rhombohedral Sc2AsS [R-3m] / r2SCAN / ρ_el-ph (T = 300 K, lowest-resistivity direction) 17.14 μΩ-cm
Tb2Rh4Ga3 [Cmce] / r2SCAN / ρ_el-ph (T = 300 K, lowest-resistivity direction) 32.63 μΩ-cm